Computed values

We ran PET-OMAD-S (machine-learned potential) on C4HfMo2Nb [Pmm2, No. 25] and found that its lowest q = 0 optical phonon frequency ν_opt (minus sign if imaginary) is -129.3 cm-1. When HO2Ta [R3m, No. 160] is calculated with r²SCAN+D3(BJ), the lowest q = 0 optical phonon frequency ν_opt (minus sign if imaginary) is 387.3 cm-1. We ran DFT-PBEsol on Al8YZr3 [P3m1, No. 156] and found that its lowest q = 0 optical phonon frequency ν_opt (minus sign if imaginary) is 126.0 cm-1, its phonon contribution to the basal-plane electrical resistivity at 300 K is 33.40 μΩ-cm, its phonon-limited resistivity along the c axis at 300 K is 35.70 μΩ-cm, its electron-phonon coupling constant λ is 0.162 and its electron mean free path at 300 K is 8.643 nm. When cubic Laves phase Cr2Ti (strained +2.25% in shear between [001] and [110]) is calculated with DFT-PBEsol, the lowest q = 0 optical phonon frequency ν_opt (minus sign if imaginary) is 233.3 cm-1. When Ag2CaPbBr6 [R3] (on the lattice of Na2CaPbBr6) is calculated with DFT-PBEsol, the lowest q = 0 optical phonon frequency ν_opt (minus sign if imaginary) is 22.94 cm-1. We ran DFT-r2SCAN on HfMgO6ScY [R3, No. 146] (-1.2% equibiaxial strain in (0001)) and found that its lowest q = 0 optical phonon frequency ν_opt (minus sign if imaginary) is 148.8 cm-1, its average high-frequency dielectric constant is 3.974, its n_∞ (orientational average) is 1.994 and its n_e − n_o is -0.031. When Ge2SbScSe5 [P3m1, No. 156] is calculated with r²SCAN+rVV10, the lowest q = 0 optical phonon frequency ν_opt (minus sign if imaginary) is 30.83 cm-1. When Ag2AuIn [P4/mmm, No. 123] (constrained to the Pd2AuIn lattice) is calculated with DFT-r2SCAN, the lowest q = 0 optical phonon frequency ν_opt (minus sign if imaginary) is 82.19 cm-1.